Formula	Symmetry	Functional	Result
FeIr	I4$_{1}$/amd, No. 141	r2SCAN with spin–orbit coupling	orbital moments (spins along [0 1 −0.60], Fe) 0.091 μB; orbital moments (spins along [0 1 −0.60], Ir) 0.058 μB; orbital moments (spins along a, Ir) 0.036 μB
RhPd$_{2}$Pt$_{2}$	R$\bar{3}$m, No. 166	r2SCAN	field gradient Vzz (Pt) 1.51 ×10²¹ V/m²; field gradient's asymmetry (Pt) 0.00
Sc$_{4}$CoIr$_{2}$	R$\bar{3}$m, No. 166	r2SCAN with spin–orbit coupling	magnetic anisotropy constant 1.94 MJ/m³
gamma′-Ni$_{4}$N	-	r2SCAN	interband ε2 (3 eV) 11; interband ε2 (5 eV) 8.4